First-principles data

When Ga2Al2B3As7 (space group #160) (pressure: 5 GPa) is calculated with PBEsol (remark: doubtful: the gap is so narrow that the bands may be crossed or inverted), the theoretical Eg is 0.1 eV.